| compound | symmetry | system | method | remark | result |
|---|---|---|---|---|---|
| Br loss from MoBr₂* to give MoBr* and Br* on the Si-terminated (112) facet of tetragonal-phase MoSi₂ already carrying 12.1 O adatoms per nm² | - | lateral cell area: 1.24 nm² | rev-vdW-DF2 | the layer has a lower arrangement that the search missed; the saddle has no imaginary mode on a rigid slab; the surface itself rearranges; may include a further rebuilding of the surface | Mo-Br separation at the saddle point for the dissociating bond 3.00 Å; transition-state net Bader charge of the adsorbate -0.03 e; E_ZPE(TS) − E_ZPE(IS) -0.01 eV |
| α-quartz silicon dioxide | - | (C_Si–C_Si) defect complex, charge +1, spin 1/2, about C1 symmetry, nucleus: Si with 4 O at 1.60 to 1.66 Å, 1.66 Å from the atom with the most spin | r2SCAN on HSE06 geometries | - | N↑ − N↓ in the atom's Voronoi cell -0.004 electrons |
| gas-phase reaction e + RuI₂(CO)₂ → CO⁺ + RuI₂(CO) + 2e | - | - | ωB97M-V//ωB97X-D3(BJ) | not checked against measurements | 0 K thermochemical threshold energy 15.79 eV |
| CsCl-type RuAl(110) / Cl (7.9 atoms/nm²) / CsCl-type RuAl(110) stack | - | stack given from the bottom upwards, close-packed rows aligned | DFT-r2SCAN | an idealized interface | σ_Bader(Cl) -5.1 e/nm² |
| pristine (0001) facet of α-phase Al₂O₃ | - | surface O atom (bonded to Al, and to Mo of the adsorbate; 0.7 Å above the adsorbate-free surface's top heavy atom) beside intact adsorbed MoF6, at a coverage of 0.73/nm² | r2SCAN on r2SCAN+rVV10 geometries | partly dissociated, with a bond stretched by over 18%; at best metastable, as a reacted form is lower; a bond of the surface opens; less sure, as electrons probably drifted into a level that the hole pulls down | QTAIM charge of O in the presence of the core hole, including the hole's charge -0.77 e |
| InGaZnO₄ (amorphous, quench rate = 3 K/ps) | - | O atom (bonded to 3 In and 1 Ga at 1.89 to 2.28 Å), pristine, quenched model 2 | r2SCAN with semicore states | such values missed their lab check; a learned potential made the glass | NQCC C_Q for ¹⁷O -2.47 MHz |
| baddeleyite (zirconium dioxide) | - | (Hᵢ–Y_Zr) defect complex, charge 0, C1 symmetry, local vibrational mode: the highest of 2, mainly a stretch of O-H | DFT-r2SCAN | the neighbours' giving way would lower it by roughly 2% | anharmonic fundamental wavenumber without mode coupling 3359 cm⁻¹; anharmonic wavenumber of the first overtone 6520 cm⁻¹; anharmonic fundamental wavenumber with deuterium substituted for hydrogen 2480 cm⁻¹; hydrogen-to-deuterium ratio of anharmonic vibrational wavenumbers 1.354; relative anharmonic shift from the harmonic wavenumber -5.3 % |
| aqueous cleavage of the Si-O bond of SiF2-O in the ring SiF2O(SiH2O)4 (a cluster model of SiO2) by acid hydrolysis with H3O⁺ | - | 3 additional explicit water molecules, 1 M etchant, associative mechanism | ωB97M-V/C-PCM//B3LYP-D4 | this method missed its lab check; probably too high, as the hydronium must stay beside the bond | Int3 adduct free energy vs. free reactants (25 °C) 83.2 kJ mol⁻¹; ΔG(TS4) vs. separated reactants (Si–O cleavage, 25 °C) 82.6 kJ mol⁻¹; ΔG of the product complex vs. separated reactants (25 °C) 64.6 kJ mol⁻¹ |
| bare (111) face of copper | - | reaction HfCl4 → HfCl3* + Cl* at a full inhibitor layer of diethyl sulfide (bound by Et2S → C4H9S* + ½ H2; 2.7 per nm²), less one molecule per cell,, cell footprint 1.48 nm², gas pressure set to 10 Pa | transition-state theory on r2SCAN+rVV10 | not checked against measurements; the inhibitors move aside, over an unknown barrier; the product can fall back, so it assumes a further step that takes 1 s; with estimated vibrations | log10 of the site-normalised net rate (s⁻¹) at 150 °C, parallel reactions not considered -0.2; log10 of the site-normalised net rate (s⁻¹) at 250 °C, parallel reactions not considered 0.0; log10 of the site-normalised net rate (s⁻¹) at 350 °C, parallel reactions not considered -0.4 |
| CH₃ adsorbate layer on the mixed Si–Ti termination of C54 TiSi₂(131) (axis convention a < b < c) | - | lateral cell area: 1.11 nm² | optB88-vdW//rev-vdW-DF2 | not checked against measurements | average binding energy per adsorbate at 0.9 per nm², with negative meaning bound -2.30 eV; average binding energy per adsorbate at 2.7 per nm², with negative meaning bound -2.28 eV; average binding energy per adsorbate at 5.4 per nm², with negative meaning bound -2.25 eV; average binding energy per adsorbate at 7.2 per nm², with negative meaning bound -2.15 eV; average binding energy per adsorbate at 8.1 per nm², with negative meaning bound -2.08 eV; average binding energy per adsorbate at 9.0 per nm², with negative meaning bound -1.99 eV |
| monoclinic P21/c Hf₀.₅Zr₀.₅O₂ with 6.25% cation-site Al doping and 1.56% of O sites vacant for charge compensation | - | in-plane lattice fixed to the polar phase's (001) plane at +1% biaxial strain, most stable orientation of this phase, one Hf₁₅Zr₁₅Al₂O₆₃ special quasirandom structure | DFT (LDA) | not checked against measurements | pseudocubic short-axis length 5.027 Å; intermediate pseudocubic lattice constant 5.112 Å; longest edge of the pseudocubic cell 5.230 Å |
| inward transport of hydrogen atoms at the (0001)-oriented ruthenium surface | - | most weakly bound H adatom at a coverage of 10.5 atoms/nm² (6 per cell), the rest remaining adsorbed, from its most stable surface site to its most stable subsurface site within 2.15 Å of the surface | rev-vdW-DF2 | not checked against measurements; metastable, as a structure with another adatom moved lies lower; rough, as the saddle is mainly a motion of other atoms; the saddle leads to a state with another adatom moved | shift in activation energy due to zero-point vibrations -0.03 eV; preexponential factor A at 300 °C 9.4e+12 s⁻¹ |
| heavily doped InP (F-43m) with 3.7% substitution of P by Se ([Se] = 7.3×10²⁰ cm⁻³) | - | r2SCAN+rVV10 cell dimensions of the dopant-free crystal, periodic dopants in the neutral charge state, local point group -43m | DFT-r2SCAN | not checked against measurements | mean nearest-neighbour distance of selenium 2.700 Å; Se off-center displacement 0.00 Å; mean NN distance dNN of the replaced atom (undoped host) 2.549 Å |
| dissociation of SiIN(C(CH₃)(NCH₃))(CH₃)* into SiN(C(CH₃)(NCH₃))(CH₃)* and I* on Si-terminated IrSi(011) (b < a < c setting) | - | - | rev-vdW-DF2 | not checked against measurements | reaction energy for separately adsorbed reactants and products -0.06 eV |
| single W adatom on one-layer MoSe₂ | - | - | r2SCAN+rVV10 | this method missed its lab check on metal adatoms; one such structure, met by chance | atomic adsorption energy with respect to the isolated atom, once incorporated into or reconstructing the surface -4.405 eV |
| AlH₂/Al₃Ta(110) (Al-terminated) | - | - | rev-vdW-DF2 | - | d_min(Al_ads-Al_surf) 2.62 Å; shortest Al–Ta bond length between adsorbate and surface 2.69 Å; shortest H–Al bond length between adsorbate and surface 1.75 Å; max. Al-H bond length (adsorbate) 1.79 Å |
| the gas-phase reaction Zr(nBu)(NMe2)3 → Zr(NMe2)3 + nBu | - | - | ωB97M(2)//PBE0-D3(BJ) | not checked against measurements | ΔH_diss(298 K) of the bond 294.2 kJ mol⁻¹ |
| gaseous LaCl3(NHMe2) | - | name: trichloro(dimethylamine)lanthanum | ωB97M-V without VV10//ωB97X-D3(BJ) | not checked against measurements | mean static electronic polarizability volume α′ 18.1 Å3 |
| gas-phase reaction e + MnO(OH)₂ → OH⁺ + MnO(OH) + 2e | - | - | B2GP-PLYP-D3(BJ)//ωB97X-D3(BJ) | not checked against measurements; spin-contaminated | 0 K thermochemical threshold energy 15.58 eV |
| gaseous OsF2 | - | name: osmium difluoride | ωB97X-D3(BJ) | - | Hirshfeld charge of the osmium atom 0.53 e; Hirshfeld charge q(F) per atom -0.27 e; Hirshfeld spin on Os 3.61; Hirshfeld spin density on each fluorine atom 0.19 |
| Bi adatom on free-standing single-layer 1H-MoS₂ with a 21.8° tilt boundary of 5- and 7-fold rings containing Mo-Mo bonds | - | - | HSE06+rVV10 on r2SCAN+rVV10 geometries | the same calculation in r2SCAN+rVV10 missed its lab check | binding energy at the most stable site, relative to the free atom (positive = bound) 2.51 eV; ETS (through-sheet penetration, free atom = 0) 0.99 eV; energy at the most stable site relative to an adatom on the pristine sheet -2.14 eV; energy at the through-sheet saddle point with respect to an adatom on the defect-free sheet 1.35 eV |
| cubic rhodium metal | Fm-3m | point defect Hᵢ, at 1 bar H₂, assuming no compound formation | PBEsol on rescaled r2SCAN geometries | - | log₁₀ ceq (dissolved H atoms per host atom, T = 100 °C) -3.5; log₁₀ ceq (dissolved H atoms per host atom, T = 400 °C) -3.4; log₁₀ ceq (dissolved H atoms per host atom, T = 800 °C) -3.2 |
| CH₃C(CH₃)NC* on Ni/Si-terminated NiSi(111) with Si* preadsorbed at 13.0 nm⁻² | - | lateral cell area: 1.16 nm² | r2SCAN+rVV10//rev-vdW-DF2 | the same calculation in rev-vdW-DF2 missed its lab check on clean surfaces | ΔEf (vs. CH₄(g), NH₃(g), H₂(g)) 4.92 eV; E_ads − E_ads(clean surface), positive if weaker 0.92 eV |
| sphalerite zinc selenide | - | boron at the zinc position, charge +1 | HSE06 (partly with r2SCAN force constants) + T-matrix | not checked against measurements; the defect's scattering is probably a little low; a weak resonance can come from the cell's size | resonance frequency for phonon scattering 3.1 THz |